PBEsol+U run on HgZn3Se4 (P3m1) finished: hole conductivity effective mass (directional harmonic mean) = 0.202 mₑ
PBEsol run on rhombohedral GaAlB2N4 (R3m) finished: hole conductivity effective mass (directional harmonic mean) = 0.633 mₑ, Hill-averaged shear modulus G_H = 135.4 GPa, E_VRH = 344.5 GPa, c11 = 414.8 GPa, c12 = 175.0 GPa
LDA run on hexagonal rubidium zinc phosphide RbZnP (P6_3/mmc) finished: hole conductivity effective mass (directional harmonic mean) = 0.183 mₑ, Hill-averaged shear modulus G_H = 30.38 GPa, E_VRH = 74.40 GPa, c11 = 122.6 GPa, c12 = 35.76 GPa
HSE06 run on tetragonal Cs2NaAlBr5F (I4mm) (remark: doubtful) finished: hole conductivity effective mass (directional harmonic mean) = 0.990 mₑ
mBJ run on monoclinic Ca6Se3Te2S (C2/m) finished: hole conductivity effective mass (directional harmonic mean) = 0.508 mₑ
r²SCAN run on tetragonal Ti4Ni4In2SbP (I-4) finished: hole conductivity effective mass (directional harmonic mean) = 0.927 mₑ
r²SCAN run on rhombohedral B5N2P2As (R3m) finished: hole conductivity effective mass (directional harmonic mean) = 0.312 mₑ
PBEsol run on tetragonal Al7NP6 (I-4m2) finished: hole conductivity effective mass (directional harmonic mean) = 0.371 mₑ, Hill-averaged shear modulus G_H = 48.84 GPa, E_VRH = 125.1 GPa, c11 = 172.2 GPa, c12 = 49.92 GPa
rVV10 run on monoclinic Zr2TeSe6 (C2/m) finished: hole conductivity effective mass (directional harmonic mean) = 0.575 mₑ
r²SCAN run on monoclinic strontium copper bismuth telluride SrCuBiTe3 (P2_1/m) (remark: doubtful) finished: hole conductivity effective mass (directional harmonic mean) = 0.824 mₑ
PBEsol run on monoclinic Pb6SeSTe4 (C2/m) (remark: doubtful) finished: hole conductivity effective mass (directional harmonic mean) = 0.105 mₑ
r²SCAN run on triclinic BeCu2GeTeSe3 (P1) finished: hole conductivity effective mass (directional harmonic mean) = 0.223 mₑ, maximum phonon frequency at Γ (simulation cell) = 463.9 1/cm, ΔH_mix relative to BeCu2GeTe4 (I-4) and BeCu2GeSe4 (I-4) = 15.32 meV atom⁻¹
AM05 run on rhombohedral scandium telluride Sc2Te3 (R-3c) (remark: doubtful: the gap is so narrow that the bands may be inverted) finished: hole conductivity effective mass (directional harmonic mean) = 0.116 mₑ
WC run on GaAl3As3Sb (Cm) finished: hole conductivity effective mass (directional harmonic mean) = 0.172 mₑ
LDA run on monoclinic cesium rubidium tin oxide CsRbSn2O3 (C2) finished: hole conductivity effective mass (directional harmonic mean) = 0.297 mₑ
r²SCAN run on tetragonal Sr4GeS5 (I4/mmm) finished: hole conductivity effective mass (directional harmonic mean) = 0.271 mₑ